Simulation summary

| compound | space group | system | theory | remark | result |
|---|---|---|---|---|---|
| HfZrO4 | Pc | Ga_Hf center, polar orthorhombic phase, Hf and Zr in alternate (001) planes, charge 0, spin 1/2, about C1 symmetry, nucleus: Zr with 7 O at 2.01 to 2.36 Å, 2.36 Å from the atom with the most spin | DD-PBE0 on HSE06 geometries | a lower, rearranged state exists | ⁹¹Zr quadrupole coupling constant CQ -46.7 MHz; N↑ − N↓ in the atom's Voronoi cell -0.007 electrons |
| α-quartz SiO2 | P3_221 | nearest-neighbor Sn_Si–C_Si pair, charge +1, spin 1/2, about C1 symmetry, nucleus: Si with 4 O at 1.61 to 1.62 Å, 4.22 Å from the atom with the most spin | PBEsol on HSE06 geometries | the isotropic part lacks core polarization | ²⁹Si Fermi contact term 1.71 MHz; axial component b of the ²⁹Si hyperfine tensor (A∥ = a + 2b) -0.16 MHz |
| anatase TiO2 co-doped with 2 Sc on Ti and 2 Cl on O sites per 8 formula units | - | lowest arrangement found, stress-free | PBEsol | the same calculation in r2SCAN+rVV10 missed its lab check; these methods wrongly put other TiO2 phases below rutile | energy relative to rutile -16.8 meV per formula unit |
| gaseous chlorodimethylgallium (GaMe2Cl) | - | Ga atom (bonded to 2 C and Cl), isolated molecule | RPBE ΔSCF on r²SCAN+rVV10 geometries | its lab check passed, but lacked some of these elements | Ga 2p3/2 binding energy shift relative to Ga bonded to 3 C in gas-phase trimethylgallium 1.01 eV |
| YPtAs | P63/mmc | r2SCAN structure | PBEsol + Boltzmann transport with a constant mean free path | the same calculation in r2SCAN missed its lab check; so anisotropic that a polycrystal's value can lie far from the mean | Hall carrier concentration nH at 295 K (from the magnitude of the mean RH) 1.95 ×10²² cm⁻³; μH/λ at 295 K (mean free path λ in nm) 1.09 cm²/Vs |
| the Σ33 (554)[1-10] symmetric tilt grain boundary in fcc Cu | - | - | r2SCAN | may depend on the cell's size | distance from the center of the largest interstitial hole to the nearest nucleus 1.99 Å |
| ScAl7N8 | Cm | C_N center, an ordered alloy, on the 4b site with 3 Al + 1 Sc neighbours at a mean 1.91 Å | DD-RSH-CAM | a further charge may be stable; the carriers may be the host's own; a charge may not be stable; this method missed its lab check | highest stable charge state 5 e |
| β-Si3N4 | P63/m | Ti on Si's site, charge -2, spin 1, about Cs symmetry, nucleus: Si with 4 N at 1.64 to 1.74 Å, 3.17 Å from the atom with the most spin | DD-PBE0 on HSE06 geometries | - | N↑ − N↓ in the atom's Voronoi cell 0.009 electrons |
| a-Ta2O5 with a surface OH coverage of 4.7 per nm² | - | reaction O-H* + Hf(NMe2)4 → O-Hf(NMe2)3* + HNMe2 (Hf(NMe2)4 = tetrakis(dimethylamido)hafnium) at a full inhibitor layer of trimethoxy(propyl)silane (bound by Si(nPr)(OMe)3 + H* → SiC5H13O2* + CH4O; 1.6 per nm²), less one molecule per cell,, 1.27 nm² cell, gas at 10 Pa | transition-state theory on ωB97M-V//r²SCAN+rVV10 | not checked against measurements; one patch of a glass that a learned potential made; the slab has a lower form; with estimated vibrations | Ea,des of the gaseous product at 250 °C (Arrhenius) 0.80 eV; log10(k_des/s⁻¹) of the gaseous product at 250 °C 10.6 |
| rearranged form of bare C54-TiSi2(001), after adsorbing 5.1 H per nm² | - | reaction 1/2 H2(g) → H(surface), 1.57 nm² cell | RPBE//r²SCAN+rVV10 | not checked against measurements | average ΔE of reaction over the coverage range from zero to the present coverage -0.03 eV; incremental reaction energy, averaged from 3.8 per nm² up to this coverage -0.08 eV |
| HF-induced splitting of Si(OH)3-OSiF3 (SiO2 model cluster) at its Si–O bond under aqueous conditions | - | 3 further explicit waters, etchant at 1 mol/L, associative path | ωB97M-V/C-PCM//B3LYP-D4 | this method missed its lab check | overall free-energy barrier ΔG‡ (25 °C, largest climb from the reactants or any earlier minimum) 51.1 kJ/mol; common logarithm of the transition-state theory (TST) rate per bond per second in 1 molar etchant at 25 °C 3.8 |
| an As dangling bond (backed by one Al, one Ga and one In) with added OH near the interface of Al2O3 on As-terminated In0.5Ga0.5As(001) | - | 0.8 Å into the In0.5Ga0.5As from interface 2, the lower As-terminated (001) face of In0.5Ga0.5As against Al2O3 | r2SCAN | one site in one model; the site was built around H, so may be tight; a lower structure may be missing; the passivant doesn't stay bonded at the defect; the defect moves or rebonds away from this site; not checked against measurements | E_bind (>0 = bound) relative to free OH•, charge -1 before and after 3.68 eV; binding energy (positive if bound) relative to a free OH radical (Fermi level at the CBM of In0.5Ga0.5As) 3.68 eV |